{"formula": "rock salt Al0.75Sc0.25N with Mg on 2.08% of the cation sites and Zr on 2.08% of the cation sites", "case": "stress-free, one quasi-random Al34Sc12ZrMgN48 cell", "xc": "HSE06 on r2SCAN+rVV10 geometries", "remark": "this method missed its lab check", "theoretical band gap (counting any defect levels) [eV]": 2.73}
{"formula": "bare Al(111)", "case": "ordered monolayer of the phosphonic acid C6H7O3P (R-PO(OH)2 → RPO3* + H2, R = phenyl), 4.84 molecules per nm², 2 per cell", "xc": "BEEF-vdW on rev-vdW-DF2 geometries", "remark": "this kind of calculation missed its lab check; such changes were mostly too negative; a thicker slab binds a little more weakly; the molecules pull a cation off the surface, and may etch it", "ΔWF upon coating [eV]": -1.73}
{"formula": "hexagonal GaN", "case": "(Ge_{Ga}–Li_{Ga}) defect complex, charge +1, spin 1, about C1 symmetry, nucleus: N with 3 Ga at 1.94 to 1.95 Å and 1 Li at 2.33 Å, with the most spin", "xc": "HSE06", "principal component of A(¹⁴N) with the smallest absolute value [MHz]": -3.94, "¹⁴N principal hyperfine coupling constant (middle by magnitude) [MHz]": -4.44, "largest-magnitude principal component of the nitrogen-14 hyperfine interaction [MHz]": 49.0, "core contribution to A_iso(¹⁴N) [MHz]": -18.1}
{"formula": "periclase (MgO)", "case": "Pd_{Mg}, charge 0, spin 1, about Oh symmetry, nucleus: Mg with 6 O at 2.04 to 2.11 Å, 4.24 Å from the atom with the most spin, mean of 6 alike", "xc": "DD-PBE0 on HSE06 geometries", "CQ(²⁵Mg) [MHz]": -2.54, "spin density integrated over the atom's Voronoi cell [electrons]": 0.007}